First-principles data

According to r2SCAN on HSE06 geometries, a complex of a Mg-for-Al substitution and a Zr-for-Al substitution in sapphire (Al2O3) (charge +1, spin 1/2, about C1 symmetry, nucleus: Al with 6 O at 1.85 to 1.96 Å, 1.94 Å from the atom with the most spin) (remark: the isotropic part lacks core polarization) has a ²⁷Al isotropic hyperfine coupling constant of -13.0 MHz and a ²⁷Al dipolar hyperfine coupling b (A∥ = a_iso + 2b) of 0.63 MHz.

At the hybrid DFT (HSE06) level, a complex of a Zn-for-Al substitution and an Al vacancy in AlN (charge 0, spin 1, about Cs symmetry, nucleus: Al with 4 N at 1.84 to 1.89 Å, 1.89 Å from the atom with the most spin, mean of 2 alike) (remark: the ground state is unsure; may be spin-contaminated; the isotropic part lacks core polarization) shows a ²⁷Al isotropic hyperfine coupling constant of -14.2 MHz and a ²⁷Al dipolar hyperfine coupling b (A∥ = a_iso + 2b) of 0.62 MHz.